## amorphous SiO2 with 4.1 OH per 100 Å² of surface, reaction [C2H3O2]* + Hf(MeCp)2Me2 → Me* + [C2H3O2]Hf(MeCp)2Me (Hf(MeCp)2Me2 = dimethylbis(methylcyclopentadienyl)hafnium) at a full inhibitor layer of acetic acid (bound by AcOH + OH* → C2H3O2* + H2O; 3.4 per nm²), 1.45 nm² of surface per supercell
r²SCAN+rVV10 results
remark: an unconfirmed saddle; one patch of a glass that a learned potential made; the slab has a lower form
q_Bader of the reacting Si atom at the transition state: 3.25 e
q_Bader of the reacting O atom at the transition state: -1.32 e
q_Bader of the reacting Hf atom at the transition state: 2.20 e
q_Bader of the reacting C atom at the transition state: -0.68 e

## amorphous Si3N4, surface groups: 4.3 NH2/nm² + 4.3 NH/nm², reaction NMe3 → C3H9N* (in which the surface's N-Si bond parts; NMe3 = trimethylamine), 1.16 nm² of surface per supercell
r²SCAN+rVV10 results
remark: one patch of a glass that a learned potential made; the slab has a lower form
q_Bader of the reacting Si atom at the transition state: 3.12 e